Simulation summary

compound; system; method; remark; result
freestanding (100)-oriented ZrO₂ thin film 6 cation layers thick, cut from the ferroelectric orthorhombic Pca2_1 phase; polar axis c, with 2 HCl taken up on each face per 26 Å² cell; r2SCAN+rVV10; not checked against measurements; "change from the bulk in the spacing between cation layers 1 and 2 (counted from the surface, mean of both faces) 0.8 %; change from the bulk in the spacing between cation layers 2 and 3 (counted from the surface, mean of both faces) 0.3 %; change from the bulk in the spacing between cation layers 3 and 4 (counted from the surface, mean of both faces) 0.2 %"
unsupported 6-cation-layer Hf₀.₅Zr₀.₅O₂ (010) slab cleaved from the centrosymmetric orthorhombic Pbcn phase; indexed on a 4.9 × 5.7 × 5.2 Å cell, Hf and Zr in alternate planes, with 2 H2O taken up on each face per 26 Å² cell; r2SCAN+rVV10; "not checked against measurements; it may have no barrier to the lower form; sensitive to the arrangement of H; only metastable"; "change from the bulk in the spacing between cation layers 1 and 2 (counted from the face with the higher vacuum level) 1.4 %; change from the bulk in the spacing between cation layers 2 and 3 (counted from the face with the higher vacuum level) 0.6 %; change from the bulk in the spacing between cation layers 3 and 4 (counted from the face with the higher vacuum level) 0.3 %; change from the bulk in the spacing between cation layers 4 and 5 (counted from the face with the higher vacuum level) 0.5 %; change from the bulk in the spacing between cation layers 5 and 6 (counted from the face with the higher vacuum level) 1.1 %"
isolated slab with 5 metal-atom layers built from bulk P21/c HfO₂ in the (1̄11) orientation; with 5 H2O taken up on each face per 44 Å² cell; r2SCAN+rVV10; not checked against measurements; "change from the bulk in the spacing between cation layers 1 and 2 (counted from the surface, mean of both faces) -0.1 %; change from the bulk in the spacing between cation layers 2 and 3 (counted from the surface, mean of both faces) 0.1 %"
free-standing β-Ga₂O₃ (100) slab (C2/m phase) with 6 cation layers; indexed on a 12.2 × 3.0 × 5.8 Å cell, 2×1 cell, with 2 NH3 taken up on each face per 35 Å² cell; r2SCAN+rVV10; not checked against measurements; "change from the bulk in the spacing between cation layers 1 and 2 (counted from the surface, mean of both faces) 0.0 %; change from the bulk in the spacing between cation layers 2 and 3 (counted from the surface, mean of both faces) -0.8 %; change from the bulk in the spacing between cation layers 3 and 4 (counted from the surface, mean of both faces) -0.1 %"
a free-standing (001) film of 6 cation layers cut from anatase (I41/amd) TiO2; in-plane lattice relaxed, with areas as cut, bare; r2SCAN+rVV10; this method missed its lab check; "change from the bulk in the spacing between cation layers 1 and 2 (counted from the surface, mean of both faces) -1.0 %; change from the bulk in the spacing between cation layers 2 and 3 (counted from the surface, mean of both faces) 11.8 %; change from the bulk in the spacing between cation layers 3 and 4 (counted from the surface, mean of both faces) 0.8 %"
free-standing (0001) film of 10 cation layers cut from layered hexagonal (P63/mmc) GaN; indexed on a 3.3 × 3.3 × 4.7 Å cell, bare; r2SCAN+rVV10; this method missed its lab check; "change from the bulk in the spacing between cation layers 1 and 2 (counted from the surface, mean of both faces) -4.0 %; change from the bulk in the spacing between cation layers 2 and 3 (counted from the surface, mean of both faces) 0.7 %; change from the bulk in the spacing between cation layers 3 and 4 (counted from the surface, mean of both faces) -0.3 %; change from the bulk in the spacing between cation layers 4 and 5 (counted from the surface, mean of both faces) 0.1 %; change from the bulk in the spacing between cation layers 5 and 6 (counted from the surface, mean of both faces) 0.1 %"
a free-standing (10-10) film of 12 cation layers cut from α (corundum, R-3c) Al2O3; indexed on a 4.8 × 4.8 × 13.0 Å cell, with 9 H2O taken up on each face per 62 Å² cell; r2SCAN+rVV10; not checked against measurements; "change from the bulk in the spacing between cation layers 1 and 2 (counted from the surface, mean of both faces) 2.7 %; change from the bulk in the spacing between cation layers 2 and 3 (counted from the surface, mean of both faces) -1.4 %; change from the bulk in the spacing between cation layers 3 and 4 (counted from the surface, mean of both faces) 0.9 %; change from the bulk in the spacing between cation layers 4 and 5 (counted from the surface, mean of both faces) -0.5 %; change from the bulk in the spacing between cation layers 5 and 6 (counted from the surface, mean of both faces) 0.3 %; change from the bulk in the spacing between cation layers 6 and 7 (counted from the surface, mean of both faces) -0.2 %"